Computed values

Crystal & System & Functional & Remark & Result \\
\hline
clean NiAl(110) & C atom (bonded to O, and to Ni of the surface) of intact adsorbed CO, θ = 1.08 nm⁻² & RPBE ΔSCF on r2SCAN+rVV10 geometries & its lab check passed, but had no case like this & binding energy of the C 1s photoemission line (zero at the Fermi level, calibrated using one measured line) 286.00 eV \\
an adatom of Ni on free-standing monolayer 2H-WS2 & - & r2SCAN+rVV10 & - & charge state with the lowest formation energy at midgap E$_{F}$ 0.00 e \\
Ge dangling bond bonded to two Si atoms and one Ge atom near the interface between SiO$_{2}$ and fully relaxed Si$_{0.75}$Ge$_{0.25}$(001) & 0.9 Å into the Si0.75Ge0.25 from interface 1, total charge +1, reaction: Ge-H + H in a bond of the channel → bare Ge + H2 & r2SCAN + harmonic transition-state theory & one path at one site in one model; only H's modes are counted; no tunnelling; the same calculation in HSE06 missed its lab check & H/D KIE for the forward step at 125 °C 3.2; H/D KIE for the forward step at 400 °C 2.0; ratio of reverse rate constants for H and D, k$_{r}$(H)/k$_{r}$(D), at 125 °C 4.1; ratio of reverse rate constants for H and D, k$_{r}$(H)/k$_{r}$(D), at 400 °C 2.7 \\
electrode reaction [Sn(OH)$_{3}$(H$_{2}$O)$_{3}$]⁺ + 2 e⁻ = [Sn(OH)$_{3}$]⁻ + 3 H$_{2}$O in water & - & ωB97M-V/SMD//B3LYP-D4 with 12 explicit outer waters plus a DLPNO-CCSD(T) correction found without them & the method's mean absolute error on like measurements is 0.09 V; a structure keeps a stray imaginary mode & E°_red (vs. SHE) -0.30 V \\